PBEsol gives Li2RaSiSe4 [I-42m] a static relative permittivity of 9.4.
HSE06 predicts that TiHfSi2 [Pmc21] (on the lattice of TiNbSi2) has a near-Fermi-level density of states (DOS, window half-width ≈ 0.2 eV) of 0.176 states/eV per atom.
mBEEF gives Ba2HfSe4 [I4/mmm] an electron band mass of 0.26 mₑ.
r2SCAN predicts that CdNiC2O6 [R-3] has a hole effective mass (harmonic mean over directions) of 1.810 mₑ and a largest on-site spin moment of 1.714 μB.
PBEsol predicts that Ta2Se3 [P21/m] ((010) in-plane biaxial strain of -2%) has an atomic volume of 18.9 Å³/atom.
optB86b-vdW gives Hg3MoN4 [Pmn21] a hole effective mass (harmonic mean over directions) of 1.269 mₑ.
r2SCAN gives SrHfPdAs2 [I-4m2] a lowest ω_opt(Γ) (< 0 if imaginary) of 61.17 1/cm.
HSE06 predicts that BaMgAg2V2O8 [P-3] has a theoretical band gap E_g of 4.37 eV.
PBEsol predicts that Na2TaBiO6 [R3] ((10-10) in-plane biaxial strain of -1.6%) has an atomic volume of 12.2 Å³/atom.
r2SCAN+D3(BJ)-ATM predicts that BeZnTe2 [Pmn21] (uniaxially strained by -1.2% along [001]) has an average high-frequency dielectric constant of 7.369 and a polarization-averaged long-wavelength refractive index of 2.715.
PET-OMAD-S (machine-learned potential) predicts that CsLiPdF6 [P312] (remark: without LO-TO splitting) has a highest phonon wavenumber at q = 0 (without LO–TO splitting) of 588 1/cm.
TASK gives Ga2SSe2 [Imm2] (-1% biaxial strain in the (001) plane) a theoretical band gap E_g of 2.67 eV.
Hartree-Fock+SOC gives HfSnS4 [Pnc2] an atomic volume of 23.1 Å³/atom.
PET-OMat-S (machine-learned potential) predicts that Sc2CoPt3Ag2 [Fmmm] has an elastic-constant Debye temperature T_D of 303.4 K.
PET-OMat-S (machine-learned potential) predicts that NiAs-type TiS (+4.5% shear, axes [11-20] and [1-100]) has a lowest ω_opt(Γ) (< 0 if imaginary) of 221.5 1/cm.
r2SCAN+D3(BJ)-ATM predicts that ordered AlP0.25As0.25Sb0.5 [P3m1] has a hole effective mass (harmonic mean over directions) of 0.291 mₑ.
HSE06 predicts that SrRuCoAs2 [I-4m2] (remark: without LO-TO splitting) has a highest phonon wavenumber at q = 0 (without LO–TO splitting) of 313 1/cm.
PBEsol gives ordered TiPtGe0.5Si0.5 [R3m] an elastic-constant Debye temperature T_D of 347.9 K.
LDA predicts that CoPtGe [F-43m] (remark: without LO-TO splitting) has a highest phonon wavenumber at q = 0 (without LO–TO splitting) of 272 1/cm.
r2SCAN predicts that LuCu4In [F-43m] (remark: without LO-TO splitting) has a highest phonon wavenumber at q = 0 (without LO–TO splitting) of 282 1/cm.
MACE-MPA-0+D3(BJ) (machine-learned potential) gives ordered In0.6Ga0.4P0.4Sb0.6 [R3m] a lowest ω_opt(Γ) (< 0 if imaginary) of 22.29 1/cm.
HSE06 gives ordered CsLiS0.5Se0.5 [P4mm] (remark: doubtful) an electron band mass of 0.64 mₑ.
MACE-MPA-0+D3(BJ) (machine-learned potential) gives Hf2Sn3S10 [P-3m1] a modulus of rigidity (Hill average) of 26.45 GPa, an E_VRH of 65.93 GPa, an elastic stiffness coefficient c11 of 145.4 GPa, an elastic stiffness coefficient c12 of 42.34 GPa, an elastic stiffness coefficient c13 of 12.00 GPa and an elastic stiffness coefficient c33 of 43.46 GPa.
SCAN+rVV10 gives Mg3ZnAl3Ge2 [P-62m] (remark: doubtful: it includes the strain energy of another functional's geometry) a formation energy from the elements of -0.15 eV atom⁻¹.